First-principles data

* Sc₂Te₃(010) (C2/m), slab thickness = 18.2 Å: HSEsol calculated bandgap energy 0.9 eV
* Ba₂Pt₂In (C2/c): HSE calculated bandgap energy 0.0 eV
* Lu₃CuO₆ (P-1): HSE calculated bandgap energy 1.9 eV
* YGaI₄ (C2/m), freestanding sheet, layer count 3: HSE calculated bandgap energy 1.9 eV
* Cu₂GeSSe₂(100) (Cmc2₁), slab thickness = 17.3 Å: BLYP calculated bandgap energy 0.4 eV
* BaZnCl₄(001) (Pbcn), slab thickness = 6.8 Å: HSE calculated bandgap energy 6.2 eV
* Sc₂Co₂Si(100) (C2/c), slab thickness = 12.7 Å: HSE calculated bandgap energy 0.0 eV
* La₃Ni₂Au₂ (P-1): HSE calculated bandgap energy 0.0 eV
* Sc3RhAl3Sn2 (P-62m), (10-10) surface, 12.0 Å film: r²SCAN calculated bandgap energy 0.0 eV
* BaCa₂Mg(110) (P4/mmm), slab thickness = 8.3 Å: WC calculated bandgap energy 0.0 eV
* Ta2NbP3 (R32), (10-10) surface, 4.9 Å film: r2SCAN+SOC calculated bandgap energy 0.0 eV
* Ti2VC2 (C2/m), (001) surface, 22.1 Å film: HSE calculated bandgap energy 0.0 eV
* ordered K₀.₅Na₀.₅GeAs, (11-20) surface slab, thickness t ≈ 8 Å: GGA-PBEsol calculated bandgap energy 0.5 eV
* CsRbHOCl(010) (Cm), slab thickness = 6.5 Å: r2SCAN+D4 calculated bandgap energy 3.2 eV
* ZrTiCu (P4/nmm): HISS calculated bandgap energy 0.0 eV
* Fr₃K₂AgSb₂ (R-3m): HSE calculated bandgap energy 1.2 eV
* Ti₂Ni₃Si₄ (P-3m1): HSE12s calculated bandgap energy 0.0 eV
* Au₂Zn₂In(100) (P4/mbm), slab thickness = 7.8 Å: rev-vdW-DF2 calculated bandgap energy 0.0 eV
* HgZn4S3Te2 (R3m), (11-20) surface, 4.1 Å film: HSE12 calculated bandgap energy 3.4 eV
* Rh₇In₃ (C2/m): GGA-PBEsol calculated bandgap energy 0.0 eV
* BaRu2O6 (Pbam), (100) surface, 9.0 Å film: PBEsol+DMFT calculated bandgap energy 0.0 eV
* Mg₃Y₃RhPd₂(10-10) (P-62m), slab thickness = 6.3 Å: GGA-PBEsol calculated bandgap energy 0.0 eV
* Cu₃Si(111) (Pm-3m), slab thickness = 10.4 Å: LDA calculated bandgap energy 0.0 eV
* ordered Y₄In₁.₅Ga₀.₅O (Pm): GGA-PBEsol calculated bandgap energy 0.0 eV
* CsRbNiBi₂ (Cmcm): TPSS (remark: doubtful: the gap is so narrow that the bands may be crossed or inverted) calculated bandgap energy 0.1 eV
* ordered Ga₀.₆Al₀.₄P₀.₆Sb₀.₄(11-20) (R3m), slab thickness = 4.0 Å: HISS+SOC calculated bandgap energy 2.6 eV
* La₂Pd₂Zn (C2/m): GGA-PBEsol calculated bandgap energy 0.0 eV
* GeS2 (Fdd2), (010) surface, 15.0 Å film: GGA-PBEsol calculated bandgap energy 1.7 eV [experiment: bulk GeS2 (amorphous): optical gap = 3.07 eV]
* W₄Rh₅Zn(101) (P4/mmm), slab thickness = 5.4 Å: HSE calculated bandgap energy 0.0 eV
* MnSO4 (Cmcm): LDA calculated bandgap energy 1.4 eV
* Ti₆Bi₂P, (10-10) surface slab, ≈12-Å-thick layer with the outermost Ti substituted by Ta, indices in the ordered crystal's lattice basis: HSE calculated bandgap energy 0.0 eV
* MgIr8, (110) film, about 12 Å thick ({100} on the underlying cubic axes), with Pt for the outermost Ir: HISS calculated bandgap energy 0.0 eV